Computed values

- Ge4Si3C (Cm), (010) surface, 3.8 Å film: DFT-LDA (remark: doubtful: it includes the strain energy of another functional's geometry) surface energy 0.84 J/m^2
- H4LiN2Na (Fdd2): PBEsol+D3(BJ) directionally averaged hole effective mass (harmonic mean) 1.160 m_0
- spinel CdCr2Se4 (Fd-3m): MACE-MPA-0 (machine-learned potential) E_form -0.57 eV per atom
- MoSSe3W (Pmn2_1), neutral Se-site vacancy (V_Se) (site 3 of 3), 24 atoms per supercell, pure elements as reference: r²SCAN+rVV10 (remark: doubtful: it includes the strain energy of another functional's geometry) defect formation energy 3.41 eV
- BrIPb (R3m), two-dimensional structure, 1 monolayer: vdW-DF-cx (remark: doubtful) VBM depth below vacuum 6.43 eV
- zinc selenide, thin (110)-oriented layer, ≈12 Å thick, Se → Te substitution at the outermost Se sites: HSE06@PBE VBM depth below vacuum 5.58 eV
- Ni5Pt3Si4 (P3m1), Bi on the Si site (Bi_Si) (next to 8 Ni and 3 Pt), x_Bi = 25%: GGA-PBEsol lattice parameter a 3.872 Å, unit-cell edge length c 12.85 Å, average distance from the dopant site to its 11 nearest neighbors 2.990 Å, atomic volume change ΔΩ/Ω0 13.20 %
- AlCdInO4 (Imma), neutral In-site vacancy (V_In), cell size N_atoms = 28: GGA-PBE total magnetic moment per cell 3 μ_B, largest local spin magnetic moment μ_spin 0.361 μ_B